First-principles data

We ran optB88-vdW on MgPtPdSn (Pmmm) and found that its density of states within about 0.2 eV of the Fermi level is 0.363 states/eV per atom and its mean Fermi velocity is 8.378 10⁵ m/s.

We ran HSE06 on InGa2AlAs4 (Pmm2) (+1.6% biaxial strain in the (100) plane) and found that its lowest optical phonon at the zone centre (negative if imaginary) is 58.76 cm⁻¹.

When Ge$_{4}$Sn$_{2}$S$_{4}$TeSe (#8) is calculated with PET-OMAD-S (machine-learned potential), the bulk modulus is 42 GPa.

We ran PBEsol on YNiAl$_{2}$ (#63) and found that its resistivity at 300 K is 22.2 μΩ cm.

When SnPt2S2Se4 (C2/m) is calculated with r²SCAN+D3(BJ), the lowest optical phonon at the zone centre (negative if imaginary) is 72.05 cm⁻¹.

We ran PBEsol on InTiF$_{5}$ (#44) and found that its hole mass (harmonic mean over directions) is 0.896 m_e, its shear modulus (Hill average) is 6.20 GPa, its Young's modulus (Hill average) is 17.39 GPa, its Poisson's ratio (Hill average) is 0.402 and its longitudinal speed of sound in a polycrystal is 3.430 km/s.

When MnCo$_{3}$ (#221) is calculated with PBEsol (remark: without LO-TO splitting), the highest zone-center phonon is 286 cm-1.

When GaAl$_{5}$P$_{5}$As (#8) ((001) plane strained biaxially by +2%) is calculated with r2SCAN, the static dielectric constant is 10.2.

When Sr$_{2}$BiSbO$_{6}$ (#148) is calculated with PBEsol, the formation energy is -2.11 eV/atom.

When AgH3NBr (P21/m) is calculated with r2SCAN, the mean distance from Br to its 4 nearest neighbours is 2.602 Å.

When BeMgGe$_{2}$As$_{4}$ (#121) is calculated with r2SCAN, the volume is 22.1 Å³/atom.

We ran Stillinger-Weber (force field) on ordered HgSe$_{0.75}$Te$_{0.25}$ (#160) (+2.4% equibiaxial strain in (11$\bar{2}$0), other strain components zero) and found that its energy relative to the unstrained cell is 11.22 meV/atom and its mean in-plane stress, positive in tension is 2.438 GPa.

We ran PBEsol on WTa$_{5}$C$_{6}$ (#21) and found that its bulk modulus is 244 GPa.

When BaCdF$_{4}$ (#36) is calculated with PBEsol, the static dielectric constant is 11.0.

When chromous oxide (CrO) (#131) is calculated with LDA+U (remark: not the ground state; doubtful), the lowest optical phonon at the zone centre (negative if imaginary) is 187.3 cm⁻¹.

When ordered Rb$_{0.25}$K$_{0.5}$Na$_{0.25}$Br (#10) is calculated with HSE06, the calculated smallest direct gap is 5.270 eV, the hole mass (harmonic mean over directions) is 1.347 m_e, the shear modulus (Hill average) is 7.86 GPa, the Young's modulus (Hill average) is 20.02 GPa, the Poisson's ratio (Hill average) is 0.273 and the longitudinal speed of sound in a polycrystal is 2.939 km/s.

When orthorhombic lanthanum gallium oxide ([001]–[010] shear strain: +1.5%) is calculated with PET-MAD-S 1.6 (machine-learned potential) (remark: without LO-TO splitting), the highest zone-center phonon is 694 cm-1.

We ran RS-DDH+SOC on magnesium hexafluorogermanate (MgGeF$_{6}$) (#225) and found that its calculated smallest direct gap is 12.16 eV.

When Zn$_{2}$Al (#225) is calculated with MS2, the density of states within about 0.2 eV of the Fermi level is 0.322 states/eV per atom and the mean Fermi velocity is 12.58 10⁵ m/s.

When KNaSe (#129) is calculated with MACE-MPA-0 (machine-learned potential), the shear modulus (Hill average) is 11.08 GPa, the Young's modulus (Hill average) is 28.14 GPa, the elastic constant C11 is 39.57 GPa, the elastic constant C12 is 4.73 GPa, the elastic constant C13 is 15.01 GPa and the elastic constant C33 is 34.93 GPa.

Measurements on unstrained YAlO3 (Pnma) find a static permittivity of 15.7 (at microwave frequency). When YAlO3 (Imma) (-1% uniaxial strain along [100]) is calculated with r2SCAN, the static dielectric constant is 20.7.

When ordered Hg$_{0.75}$Zn$_{0.25}$S$_{0.5}$Se$_{0.5}$ (#35) is calculated with Stillinger-Weber (force field), the volume is 25.2 Å³/atom.

We ran LAK on Pd3CuSn2 (P4/mmm) and found that its formation energy is -0.20 eV/atom.

When SbI$_{3}$Br$_{2}$Cl$_{6}$ (#2) is calculated with HSE06+D3(BJ), the lowest optical phonon at the zone centre (negative if imaginary) is 36.03 cm⁻¹.